Calculated properties

| Formula | Method | Theoretical band gap Eg of the bottom layer [eV] | Theoretical band gap Eg of the top layer [eV] |
|---|---|---|---|
| molybdenum sulfide selenide/MoTeS bilayer | HSE06 with r2SCAN's spin-orbit shift | 1.49 | 1.94 |
| zirconium triselenide/molybdenum diselenide bilayer | HSE06 with r2SCAN's spin-orbit shift | 1.79 | 1.22 |
| In2Se3-oct/MoSi2N4 bilayer | HSE06 with r2SCAN's spin-orbit shift | 2.40 | 1.50 |
| MgAl2Se4/WTeS bilayer | HSE06 with r2SCAN's spin-orbit shift | 1.65 | 2.10 |